Crystal; Case; Theory; Remark; Isotropic ¹²¹Sb hyperfine coupling a [MHz]; Axial ¹²¹Sb hyperfine coupling b (A∥ = a + 2b) [MHz]
A-type La2O3; Sb substituting for La, charge +1, spin 1/2, about C3v symmetry, nucleus: Sb with 4 O at 1.99 Å, part of the defect and with the most spin; HSE; "this charge is never the stable one; the isotropic part lacks core polarization"; 7821; 198